polar orthorhombic (Pca21) ZrO₂ with Ti on 6.25% of the cation sites, 0% biaxially strained (001) film, disorder represented by a single Zr₃₀Ti₂O₆₄ SQS, concerted polarization flip via Pbcm as the oxygens pass between cations from one side of their plane to the other
functional: HSE06 on r2SCAN+rVV10 geometries
theoretical bandgap energy (at the transition state): 4.75 eV

perovskite-type SrTiO₃, fully strained epitaxial (110) film on SrIrO₃, monoclinic Cc phase
functional: DFT-PBEsol
remark: not checked against measurements
theoretical bandgap energy: 2.07 eV

Dy-doped polar orthorhombic HfO₂ (Pca2₁) with Dy on 6.25% of cation sites and charge-compensating vacancies on 1.56% of O sites, zero stress, one Hf₃₀Dy₂O₆₃ special quasirandom structure (SQS)
functional: DFT-PBEsol
remark: not checked against measurements; 4f levels left out
theoretical bandgap energy (counting any defect levels): 3.40 eV

wurtzite Al0.67Sc0.33N with Gd on 2.08% of the cation sites, stress-free, one quasi-random Al31Sc16GdN48 cell
functional: HSE06 on r2SCAN+rVV10 geometries
remark: this method missed its lab check; 4f levels left out
theoretical bandgap energy (counting any defect levels): 4.54 eV

scandium-doped wurtzite GaN (25% of cation sites), (0001) film, εxx = εyy = -3%, single SQS cell (Ga₃₆Sc₁₂N₄₈), lowest unconstrained switching pathway found, 48 f.u. switched
functional: HSE06 on r2SCAN+rVV10 geometries
theoretical bandgap energy (at the transition state): 3.67 eV

Hf₀.₅Zr₀.₅O₂ in the tetragonal P42/nmc structure with Co replacing 6.25% of the cations, charge-balanced by vacancies on 3.12% of the O sites, zero stress, one Hf₁₅Zr₁₅Co₂O₆₂ special quasirandom structure (SQS)
functional: HSE06 on r2SCAN+rVV10 geometries
remark: not checked against measurements
theoretical bandgap energy (counting any defect levels): 4.74 eV

Sc-doped antipolar orthorhombic Pbca Hf₀.₅Zr₀.₅O₂ with 6.25% Sc on the cation sites and 1.56% charge-compensating O vacancies on the O sites, epitaxially strained to the (111) plane of the polar phase at +1% biaxial strain, in its own lowest-energy orientation, single Hf₁₅Zr₁₅Sc₂O₆₃ SQS
functional: DFT-r2SCAN
remark: not checked against measurements
theoretical bandgap energy (counting any defect levels): 4.09 eV

tetragonal (P42/nmc) Hf0.5Zr0.5O2 with Al on 6.25% of the cation sites, Y on 6.25% of the cation sites and compensating vacancies on 3.12% of the O sites, stress-free, one quasi-random Hf14Zr14Al2Y2O62 cell
functional: HSE06 on r2SCAN+rVV10 geometries
remark: not checked against measurements; the tetragonal cell is distorted, and is tetragonal only on average
theoretical bandgap energy (counting any defect levels): 5.61 eV